Q: What does MACE-MPA-0 (machine-learned potential) give for rock-salt LaN (Fm-3m)?
A: The G_VRH is 61.67 GPa, the Young's modulus (Voigt–Reuss–Hill average) is 158.7 GPa, the C11 is 194.1 GPa, the C12 is 88.97 GPa, the C44 is 68.63 GPa and the ν_VRH is 0.287.